Computed values

rev-vdW-DF2//r2SCAN+rVV10 gives the reaction O-H* + SiMe3(NMe2) → O-SiMe3* + HNMe2 (SiMe3(NMe2) = (dimethylamino)trimethylsilane) on amorphous Ta₂O₅ film surface with an areal OH density of 4.7/nm² (1.27 nm² supercell) (remark: not checked against measurements; one patch of a glass that a learned potential made; the slab has a lower form) an energy of the adsorbed products relative to the separated reactants of -1.44 eV, an overall reaction energy, separated reactants to separated products of -1.03 eV and a gaseous product desorption energy of 0.41 eV.
ωB97M-V//r2SCAN+rVV10 predicts that the reaction hexyne → C6H10(CH3)* (in which the surface's Si-C bond parts, with what it took from the surface in brackets; hexyne = 3-hexyne) on methylated a-SiO₂ (SiOCH model) with 2.8 Si-CH₃ and 1.4 OH per nm² (1.45 nm² supercell) (remark: not checked against measurements; one patch of a glass that a learned potential made; the slab may have a lower form) has an energy of the adsorbed products relative to the separated reactants of -0.55 eV.
rev-vdW-DF2 predicts that the bond scission of adsorbed MoOBr that gives MoO* and Br* on molybdenum (111) (remark: this method puts whole depositions too far uphill) has a reaction energy relative to isolated adsorbed species, without coadsorbate interactions of -0.07 eV.
RPBE//rev-vdW-DF2 gives the reaction C2H4* + O* → CH2CH* + OH* on Pt(111) (remark: not checked against measurements) a reaction energy relative to isolated adsorbed species, without coadsorbate interactions of 0.10 eV.
optB88-vdW//rev-vdW-DF2 gives HCO* → CH* + O* on the Si-terminated (101̄1) surface of hexagonal MoSi₂ (remark: not checked against measurements) a reaction energy relative to isolated adsorbed species, without coadsorbate interactions of -0.96 eV.
r2SCAN+rVV10 gives the etch step (*Ge)GeF3 + HF(g) → *GeH + GeF4(g) (HF breaking the last Ge-Ge back bond; once the site has reacted with 2 HF) on Ge(111) with a monolayer of H (one on each outermost Ge atom) (1.25 nm² surface cell) (remark: not checked against measurements; may include the relief of strain in an etched pit; other bonds change too) an adsorbed product complex energy with respect to the isolated reactants of 1.02 eV.
r2SCAN+rVV10//rev-vdW-DF2 gives surface decomposition of SiBr₂Cl* to SiBr₂* + Cl* on the Si termination of TiSi₂(111) in the C54 phase (remark: not checked against measurements) a reaction energy relative to isolated adsorbed species, without coadsorbate interactions of 0.06 eV.
rev-vdW-DF2 predicts that the reaction Cu(CH3)* → Cu* + CH3* on Cu(111) (remark: this method puts whole depositions too far uphill) has a reaction energy relative to isolated adsorbed species, without coadsorbate interactions of 0.17 eV.
r2SCAN+rVV10 predicts that the reaction Ti(NMe2)4 → Ti(NMe2)3* + NMe2* (with further changes of bonds; Ti(NMe2)4 = tetrakis(dimethylamido)titanium) on Cu2O(100) with 5.6 bridging OH per nm² (a model of copper's native oxide) (1.43 nm² cell) (remark: not checked against measurements; other bonds change too) has an energy of the adsorbed products relative to the separated reactants of -2.04 eV.
optB88-vdW//rev-vdW-DF2 gives the bond scission of adsorbed CCHCH₂CHCCH₂CH₂CHO that gives CCHCH₂CHCCH₂CH₂CO* and H* on iridium (111) (remark: not checked against measurements) a reaction energy relative to isolated adsorbed species, without coadsorbate interactions of -0.77 eV.
r2SCAN+rVV10//rev-vdW-DF2 gives the elementary step Al(C₂H₅)₃* + CuI* → Al(C₂H₅)₃I* + Cu* on Al-terminated θ-CuAl₂(001) (remark: this method puts whole depositions too far uphill; the surface itself rearranges) a reaction energy relative to isolated adsorbed species, without coadsorbate interactions of 0.32 eV.
HSE06-D3(BJ)//r2SCAN+rVV10 predicts that the etch step *OH + *OH → *O + H2O(g) (H2O forming from OH and a neighbouring OH; once the site has reacted with 2 HF) on bare amorphous HfO₂ surface (1.19 nm² surface cell) (remark: not checked against measurements; one patch of a glass that a learned potential made; the initial surface may have a lower form) has an overall reaction energy to the desorbed products of 2.09 eV and an E_rxn to the adsorbed product state of 1.07 eV.
HSE06-D3(BJ)//r2SCAN+rVV10 gives the reaction Si-H* + Ru(dmpd)2 → Si-Ru(dmpd)* + Hdmpd (with further changes of bonds; Ru(dmpd)2 = bis(2,4-dimethylpentadienyl)ruthenium) on Si(100)-(2×1):H with one H per dimer atom (1.18 nm² supercell) (remark: not checked against measurements; other bonds change too) an overall reaction energy, separated reactants to separated products of -0.25 eV and a gaseous product desorption energy of 0.56 eV.
rev-vdW-DF2 predicts that N(CH₃)₂ detachment on Al/Co-terminated CoAl(110) (Al(N(CH₃)₂)(acac) → Al(acac) + N(CH₃)₂, all species adsorbed) (acac: acetylacetonate) (remark: this method puts whole depositions too far uphill) has a reaction energy relative to isolated adsorbed species, without coadsorbate interactions of 0.40 eV.
rev-vdW-DF2 on r2SCAN+rVV10 geometries predicts that the reaction Ti-O + H2 → Ti-H + H-O of one molecule with one Ti-O bond in TiO₂ in non-crystalline form (averaged over 3 representative bonds) (remark: the same calculation in r2SCAN+rVV10 missed its lab check on reaction energies; a learned potential made the glass; the search is unsure in glasses with a metal; reducing the cations instead may be far more favourable; at some sites the attacked bond doesn't fully break; at some sites it includes a lasting rearrangement of the glass) has an energy change on reaction, starting from the free gas and the gas-free glass (negative when favoured) of 1.61 eV.
r2SCAN on r2SCAN+rVV10 geometries gives the reaction Si-O + HBr → Si-Br + H-O of one molecule with one Si-O bond in amorphous carbon-doped silicon oxide (SiCOH) with a methyl/Si molar ratio of two thirds (represented by Si₂₇C₁₈O₄₅H₅₄) (at one Si–O–Si linkage of 127°, 1.65 Å breaking bond selected for a low-energy saddle point, target Si bonded to 3 O and 1 C, leaving O to 2 Si) (remark: the same calculation in r2SCAN+rVV10 missed its lab check on reaction energies; the glass is a bond-switching model) an energy change on reaction, starting from the free gas and the gas-free glass (negative when favoured) of 0.35 eV.